Computed values

MEAM (force field) predicts that TiPd2 (I4/mmm) (-3% uniaxial strain along [001], other dimensions held) has a strain energy of 11.54 meV atom⁻¹ and an applied uniaxial stress (σ > 0 for tension) of -8.553 GPa.
MACE-MPA-0 (machine-learned potential) predicts that the Ba-Ag-Cu compound Ba2AgCu (R3m, #160) ((11-20)-plane biaxial strain: -3%) has a strain energy of 6.464 meV atom⁻¹ and a mean in-plane normal stress in the tension-positive convention of -0.912 GPa.
DFT-PBEsol gives orthorhombic AgCNS ((001)-plane biaxial strain: -3%) a strain energy of 3.325 meV atom⁻¹ and a mean in-plane normal stress in the tension-positive convention of -0.957 GPa.
DFT (LDA) gives orthorhombic SiS2 (Ibam) (+3% uniaxial strain along [100]) (remark: doubtful: it relaxed to a cell whose proportions differ from the given one's by over 8%) a strain energy of 0.268 meV atom⁻¹ and an applied uniaxial stress (σ > 0 for tension) of 0.152 GPa.
rVV10 predicts that the aluminum tin telluride AlSnTe3 (P-31m, #162) ((0001)-plane biaxial strain: -2%) has a strain energy of 8.343 meV atom⁻¹ and a mean in-plane normal stress in the tension-positive convention of -2.084 GPa.
PET-MAD-S 1.6 (machine-learned potential) gives the indium aluminum arsenide InAl3As4 (P-43m, #215) (uniaxial strain ε = +0.8% along [001]) a strain energy of 0.377 meV atom⁻¹ and an applied uniaxial stress (σ > 0 for tension) of 0.570 GPa.
DFT-PBEsol gives MgZnHfTiN4 (P2/m, #10) ((001)-plane biaxial strain: +1.2%) a strain energy of 4.165 meV atom⁻¹ and a mean in-plane normal stress in the tension-positive convention of 5.253 GPa.
PET-OMat-S (machine-learned potential) predicts that Ga3Al2P3Sb2 (Imm2) (-1% biaxial strain in the (001) plane) has a strain energy of 1.442 meV atom⁻¹ and a mean in-plane normal stress in the tension-positive convention of -0.997 GPa.